Simulation summary

- CH3OH(ads) → CH2OH(ads) + H(ads) on CoAl(110) with mixed Al/Co termination: harmonic transition-state theory on r2SCAN+rVV10//rev-vdW-DF2 (remark: the same calculation in rev-vdW-DF2 missed its lab check on barriers; the slab's lower magnetic state isn't used) log10 of the forward rate constant in s⁻¹ at 200 °C 7.5, log10 of the forward rate constant in s⁻¹ at 300 °C 8.2, log10 of the forward rate constant in s⁻¹ at 400 °C 8.7, log10 of the reverse reaction rate per site in s⁻¹ at unit coverages and 300 °C 2.1, common logarithm of the reaction probability per molecule striking the surface from the gas at 300 °C -2.3